DFT results

According to TM, ordered Cd0.25Hg0.25Zn0.5Se (space group P3m1) has a volume per atom of 25 A^3/atom.